SiO2 film on (11-20)-oriented 4H-SiC, Si atom (bonded to 3 O at 1.61 to 1.72 Å and 1 C at 1.79 Å; 2.9 Å from the defect's centre; 0.5 Å into the amorphous SiO2 from the interface) at Si on C's site (charge +4; 2.4 Å into the 4H-SiC from the interface) in a stack / HSE06 ΔSCF (remark: atoms' shifts narrowly missed their lab check; one small model of the interface; includes a wider rearrangement of the stack; atoms move off their sites; the frozen core made Si's shifts 12% too large in test molecules) / core-level Si 2p binding-energy shift (relative to the same atom without the defect) 4.15 eV
tetragonal HfSiO4 (hafnium silicate) in I41/amd, Si–La complex (Si_{Hf}–La_{Hf}), charge -1, atom: Si with 5 O at 1.72 to 1.84 Å, part of the defect / HSE06 ΔSCF on r²SCAN geometries (remark: such values missed their lab check; the frozen core may make Si's shifts 10 to 20% too large) / core-level Si 2p binding-energy shift (relative to the perfect crystal) 2.18 eV
4H-silicon carbide in P63mc, Mg–B complex (Mg_{Si}–B_{C}), 4H polytype, charge -1, on the C site with 4 Si at 1.89 Å and the Si site with 4 C at 1.89 to 1.90 Å, atom: Si with 3 C at 1.87 to 1.91 Å and 1 B at 1.92 Å, 1.9 Å from the defect / PBEsol ΔSCF on r²SCAN geometries (remark: such values missed their lab check; the frozen core may make Si's shifts 10 to 20% too large) / core-level Si 2p binding-energy shift (relative to the same site in the perfect crystal) -0.80 eV / core-level Si 2p binding-energy shift (relative to the mean over Si's sites in the perfect crystal) -0.82 eV
HfO2/SiO2/strained-Si0.75Ge0.25(001) stack (Si in-plane lattice parameter), Si atom (bonded to 1 H at 1.49 Å, 2 Si at 2.35 Å and 1 Ge at 2.40 Å; bonded to the added H; 1.5 Å into the Si0.75Ge0.25 from the Si0.75Ge0.25/SiO2 interface at the channel's upper face) at a Si vacancy with added H (charge -1; 2.6 Å into the Si0.75Ge0.25 from the Si0.75Ge0.25/SiO2 interface at the channel's upper face) in a stack / PBEsol ΔSCF on HSE06 geometries (remark: atoms' shifts narrowly missed their lab check; one small model of the interface; the alloy is an ordered stand-in; the frozen core made Si's shifts 12% too large in test molecules) / core-level Si 2p binding-energy shift (relative to the same atom without the defect) -0.29 eV / initial-state part of the Si 2p shift (relative to the same atom without the defect) -0.45 eV / final-state (screening) part of the Si 2p shift (relative to the same atom without the defect) 0.16 eV